Calculated properties

crystal & space group & case & functional & remark & result & experimental value \\
\hline
Ge–O bond cleavage in GeF$_3$-OSiH$_3$ (a cluster model of SiGe oxide) by aqueous HF$_2$⁻ & - & extra explicit waters: 3, etchant: 1 M, mechanism: associative, path: alternative to the lowest found & ωB97M-V/C-PCM//B3LYP-D4 & this method missed its lab check; rough, as a constrained structure stands in for a saddle & Gibbs energy of activation at 25 °C taken as the largest increase from the reactants or any preceding minimum 40.1 kJ/mol & - \\
PF$_3$(ad) on Ir(111) precovered with the same species at an areal density of 2.9 nm⁻² & - & in-plane cell area 1.03 nm² & RPBE//rev-vdW-DF2 & the same calculation in rev-vdW-DF2 missed its lab check on clean surfaces & ΔE$_{ads}$ (negative for stable adsorption) -1.39 eV; shift in adsorption energy vs. the clean surface (positive if weaker) -0.05 eV & - \\
gas-phase fragmentation reaction [RuI(CO)$_4$]⁺ → [CO]⁺ + RuI(CO)$_3$ & - & - & ωB97M-V//ωB97X-D3(BJ) & not checked against measurements & reaction energy for dissociation at 0 K 7.74 eV & - \\
Sn + Sb system (two neutral atoms in free space) & - & most stable electronic state found, E = 0 for the dissociated atoms & scalar-relativistic MP2 & not checked against measurements & two-body interaction energy at 1.5 Å separation 32.73 eV; two-body interaction energy at 1.6 Å separation 21.01 eV; two-body interaction energy at 1.8 Å separation 7.679 eV; two-body interaction energy at 2 Å separation 1.533 eV; two-body interaction energy at 2.2 Å separation -1.088 eV; two-body interaction energy at 2.4 Å separation -1.990 eV & - \\
hydroxylated (0001) surface of α-Al$_2$O$_3$ with a bridging OH density of 15.3 nm⁻² & - & Al atom (bonded to C and 2 Cl, and to O of the surface) of intact adsorbed AlMeCl2, 0.73 nm⁻² coverage & PBEsol ΔSCF on r2SCAN+rVV10 geometries & its lab check passed, but had no case like this & Al 2p3/2 BE shift from the substrate signal 1.23 eV & - \\
elementary step cyclo[C(CHCH)CHCHCHCHCH]* + O* -> cyclo[C(CHC)CHCHCHCHCH]* + OH* on the Ru(10$\bar{1}$5) surface & - & - & rev-vdW-DF2 & this method missed its lab check & activation energy E$_a$ (reference: reactants adsorbed separately) 1.24 eV & - \\
H interstitial in amorphous In$_2$O$_3$ & - & sample #3, 180 atoms & r²SCAN & a learned potential made the glass; not checked against measurements; the RPA puts such levels lower in energy; the trap may ionise in a larger cell & E$_c$ − E(+1/-1), lowest-energy site for each charge state -0.80 eV & - \\
gas-phase reaction Zr(OEt)4 + NH3 → Zr(NH2)(OEt)3 + EtOH & - & - & ωB97M(2)//PBE0-D3(BJ) & not checked against measurements & heat of reaction at 298 K (ΔH, negative if exothermic) 81.1 kJ/mol & - \\
YPdIn & P$\bar{6}$2m, No. 189 & structure optimized with r2SCAN & GGA-PBEsol & - & a-axis ρ₀λ figure of merit in the constant-mean-free-path approximation 22.3 ×10⁻¹⁶ Ω m²; ρλ along the c axis at constant λ 9.69 ×10⁻¹⁶ Ω m²; ρ×λ figure of merit (constant mean free path, from the isotropic average of the conductivity tensor) 15.6 ×10⁻¹⁶ Ω m² & - \\
gaseous SiH2Cl & - & name: chlorosilyl radical & binary-encounter-Bethe (BEB) theory on Hartree-Fock orbitals with an ωB97M-V threshold & not checked against measurements & total ionization cross section at an incident electron energy of 10 eV 0.178 Å²; total ionization cross section at an incident electron energy of 12 eV 0.444 Å²; total ionization cross section at an incident electron energy of 15 eV 1.25 Å²; total ionization cross section at an incident electron energy of 20 eV 3.09 Å²; total ionization cross section at an incident electron energy of 30 eV 5.48 Å²; total ionization cross section at an incident electron energy of 50 eV 7.10 Å² & - \\
MoSi$_2$ & I4/mmm, No. 139 & exchange of a host Mo atom with a neighboring Mo vacancy, migration path of 3.2 Å, initial-to-final site vector (0, -1, 0) in crystal coordinates & GGA-PBEsol & not checked against measurements & saddle-point energy relative to the initial state 6.33 eV & - \\
WN & Pm$\bar{3}$m, No. 221 & V_N–H complex & r²SCAN & not checked against measurements & log10 of the vacancy-to-host-atom ratio at which half of the hydrogen is trapped at 100 °C -15.8; log10 of the vacancy-to-host-atom ratio at which half of the hydrogen is trapped at 400 °C -9.1; log10 of the vacancy-to-host-atom ratio at which half of the hydrogen is trapped at 800 °C -5.9 & - \\
bare C54-TiSi2(001) & - & in the lower form that is left once adsorbed atomic Cl is removed & r2SCAN+rVV10 & the clean slab may have lower forms; the thin slab distorts; the surface is metastable, as it has a lower form & vacuum work function 4.21 eV & - \\
SrHgPb & P6$_3$mc, No. 186 & structure optimized with r2SCAN & LAK + Boltzmann transport with a constant relaxation time & the same calculation in r2SCAN missed its lab check on Hall coefficients for a constant mean free path & weak-field ordinary Hall coefficient at 295 K with the magnetic field along the a axis -38.0 ×10⁻¹⁰ m³/C; low-field ordinary Hall coefficient R$_H$ at 295 K for B ∥ c -112 ×10⁻¹⁰ m³/C; direction-averaged ordinary low-field Hall coefficient R$_H$ at 295 K (negative for electrons) -62.5 ×10⁻¹⁰ m³/C & - \\
MgO & Fm$\bar{3}$m, No. 225 & Li$_{Mg}$, most stable geometry for each charge state & HSE & the supercell may bias an open shell's anisotropy; not checked against measurements & ε(0/-1) − E$_{VBM}$ at ΔV/V = -1.5% (hydrostatic) 0.377 eV; ε(0/-1) − E$_{VBM}$ at ΔV/V = +1.5% (hydrostatic) 0.379 eV; (0/-1) transition level above the valence band maximum under -2% biaxial (001) in-plane strain, for the lowest-energy orientation 0.331 eV; (0/-1) transition level above the valence band maximum under +2% biaxial (001) in-plane strain, for the lowest-energy orientation 0.358 eV; (0/-1) charge transition level above the VBM at -1% strain under uniaxial stress along [110], most favorable defect orientation 0.348 eV; (0/-1) charge transition level above the VBM at +1% strain under uniaxial stress along [110], most favorable defect orientation 0.342 eV & - \\
gaseous Hf(NCO)4⁻ & - & doublet, anion of: tetrakis(isocyanato)hafnium & ωB97X-D3(BJ) & - & zero-point vibrational energy 1.399 eV & - \\
the aqueous equilibrium [Cd(H2O)7]²⁺ + C2H4NO2⁻ ⇌ [Cd(C2H4NO2)(H2O)4]⁺ + 3 H2O & - & ligand, in any protonation state: glycinate & ωB97M-V/SMD//B3LYP-D4 with 12 explicit outer waters & this method missed its lab check; the method's mean absolute error on like measurements is 1.8 log units & log₁₀ K$_{bind}$ (25 °C) 6.1; standard free energy of reaction (ΔG°_r, 25 °C) -35.0 kJ/mol & - \\
the gas-phase reaction Zr(NMe2)4(NHMe2) → Zr(NMe2)4 + HNMe2 & - & - & PBE0-D3(BJ) & - & reactant Zr-N distance to the leaving group 2.559 Å; total Wiberg-Mayer bond order to the leaving ligand 0.21; relaxed stretching force constant of the bond being broken 50 N/m; Σq_Bader over the atoms of the leaving ligand, reactant state 0.03 e; ΔE$_{elec}$ for dissociation into unrelaxed fragments 93 kJ/mol & - \\
monoclinic (P21/c) ZrO2 with Sc on 3.12% of the cation sites and Cl on 1.56% of the anion sites & - & stress-free, one quasi-random Zr31ScO63Cl cell & HSE & - & mean static k value at fixed strain 19.7; ε$_{min}$^S (static, smallest principal value) 16.5; intermediate principal static dielectric constant at constant strain 20.6; largest principal static dielectric constant at fixed strain 22.0 & - \\
Si$_{28}$B$_{24}$N$_{54}$C$_8$H$_{10}$ model of amorphous SiBCN with 8 at.% hydrogen & - & reaction Si-N + HF → Si-F + H-N of one molecule with one Si-N bond, in the pre-reactive complex formed at one typical 1.78 Å bond, where the Si to be attacked has 4 N neighbours in the host and the leaving N binds 3 Si at 111° and 122° to that bond & r2SCAN+rVV10 & the glass is a bond-switching model & interatomic distance from the attacked Si center to the leaving-group N 1.80 Å; Si–F_mol distance at the attacked Si 3.05 Å; separation between the incoming molecule's F and the transferred H 1.05 Å; d(N_leaving–H_transferred) 2.99 Å & - \\
decomposition of adsorbed SiH$_3$N(C(CH$_3$)(NCH(CH$_3$)$_2$))(CH(CH$_3$)$_2$) to adsorbed N,N'-diisopropylacetamidinate and adsorbed SiH$_3$ on the Ni termination of δ-Ni$_2$Si(100) (indexed with b < a < c) & - & iPr-amd: N,N'-diisopropylacetamidinate & optB88-vdW//rev-vdW-DF2 & the same calculation in rev-vdW-DF2 missed its lab check; it probably has a faster way to split & activation barrier relative to the adsorbed reactant 1.08 eV; energy of the activated complex relative to the reactant in the gas phase -1.66 eV & - \\
am-InGaZnO$_4$ & - & O atom (bonded to 2 In and 1 Zn at 1.85 to 2.08 Å), undefected host, quenched structure no. 4 & HSE06 on r2SCAN geometries & such values missed their lab check; a learned potential made the glass & C_Q (e²qQ/h) of ¹⁷O 4.84 MHz & - \\
YAl$_3$N$_4$ & Cm, No. 8 & Ta$_{Al}$, ordered alloy, Wyckoff position 2a, coordinated by 4 N at an average distance of 1.95 Å & DD-RSH-CAM & - & emission bandwidth at room temperature for hole capture by a center of charge +1 0.64 eV & - \\
3C-SiC & - & F$_{i}$, 1E20 defects/cc, defect charge +1, free-carrier scattering off & PBEsol (partly with r2SCAN force constants) + T-matrix and Boltzmann transport & the same calculation in r2SCAN missed its lab check on dopants that give free carriers; the defect's scattering is probably a little low; may not be converged in the phonon mesh; from a small supercell, whose images affect the defect strongly; rough, as an atom is too loosely held to be harmonic & κ$_{lat}$ at room temperature with defect-induced IFC changes alone (defect mass set to zero) 312 W m-1 K-1 & - \\
amorphous phase of In-Ga-Zn-O with 2:1:2 cation stoichiometry & - & O atom (bonded to 1 In, 1 Ga and 1 Zn; to 2 In, 1 Ga and 1 Zn without the defect; 2.32 Å from the defect) at an O vacancy (charge 0; the missing O was bonded to 1 In and 2 Ga; nearest metals Ga at 1.2 Å, In at 1.9 Å, Ga at 2.1 Å, Ga at 3.3 Å and Zn at 3.4 Å) & HSE06 on r2SCAN geometries & such values missed their lab check; a learned potential made the glass; it may ionize in a larger cell; the sign means little, as η is near 1 & C_Q (e²qQ/h) of ¹⁷O -4.58 MHz & - \\
gaseous TeO2F2 & - & name: difluorodioxotellurium & ωB97M-V//ωB97X-D3(BJ) & not checked against measurements & IE_v 12.73 eV; adiabatic ionization energy (AIE) 12.11 eV; vertical EA 2.08 eV; vertical detachment energy of the anion 5.10 eV & - \\
beta-Ga$_2$O$_3$ & - & axes b < c < a & PBEsol (partly with r2SCAN force constants) + Boltzmann transport (3- and 4-phonon and isotope scattering) & not checked against measurements & a-axis phonon thermal conductivity at room temperature 12.7 W m-1 K-1; phonon thermal conductivity in the b direction at room temperature 21.5 W m-1 K-1; lattice thermal conductivity κ$_L$ along c* at room temperature 16.8 W m-1 K-1 & thermal conductivity = 21 W/(m K) (β) \\
amorphous In-Ga-Zn oxide (In:Ga:Zn = 3:2:1) & - & Zn atom (bonded to 4 O; 3.41 Å from the defect) at interstitial H (charge -1; as H on metal; nearest metals In at 1.7 Å, Zn at 2.8 Å, In at 3.1 Å, Ga at 3.2 Å and Ga at 3.2 Å) & r²SCAN & not checked against measurements; a learned potential made the glass; usually not the lowest form at this charge; without the cell's charged background, about 0.2 eV higher per unit of positive charge; with the core hole its sign may differ & initial-state Zn 1s binding energy relative to the average for zinc in the defect-free film 0.19 eV; initial-state Zn 1s core-level binding energy shift relative to the same atom in the defect-free structure -0.06 eV & - \\
a-HfO$_2$ with an OH site density of 6.7 sites/nm² & - & reaction C3H9Si* + H2 → C3H10Si + H* at a full inhibitor layer of (dimethylamino)trimethylsilane (bound by SiMe3(NMe2) + H* → SiC3H9* + C2H7N; 2.5 per nm²), A = 1.19 nm² per cell & HSE06-D3(BJ)//r2SCAN+rVV10 & r2SCAN+rVV10 missed its lab check on layers' densities and losses; one patch of a glass that a learned potential made & transition-state energy relative to the adsorbed state 2.35 eV; transition-state energy relative to the separated reactants 2.20 eV; energy change of reaction from isolated reactants to adsorbed products 0.72 eV; overall reaction energy, separated reactants to separated products 1.32 eV; energy required to desorb the gaseous product 0.60 eV & - \\
polar orthorhombic (Pca21) HfO$_2$ with Ba on 3.12% of the cation sites and compensating vacancies on 1.56% of the O sites & - & (111)-oriented film at -1% epitaxial strain, biaxial, one Hf$_{31}$BaO$_{63}$ special quasirandom structure, uniform switching in which polar layers become spacers and vice versa & HSE06 on r2SCAN+rVV10 geometries & not checked against measurements; the saddle didn't fully converge; the band's highest image may be no saddle & polarization switching barrier 66.8 meV per formula unit & - \\
monoclinic ZrO$_2$ & - & Sr$_{Zr}$ & r²SCAN & - & number of unpaired electrons per defect of charge 0 0.0; number of unpaired electrons per defect of charge -1 1; number of unpaired electrons per defect of charge -2 0.0 & - \\
cyclo[CCHCHCHCHCH]* → cyclo[CCHCHCCHCH]* + H* on W(110) & - & - & harmonic transition-state theory on optB88-vdW//rev-vdW-DF2 & the same calculation in rev-vdW-DF2 missed its lab check on barriers & log10 of the rate constant of the forward reaction in s⁻¹ at 200 °C 3.1; log10 of the rate constant of the forward reaction in s⁻¹ at 300 °C 4.8; log10 of the rate constant of the forward reaction in s⁻¹ at 400 °C 6.0; log10(k$_{rev}$/s⁻¹) at 300 °C, per site at unit coverages 4.1 & - \\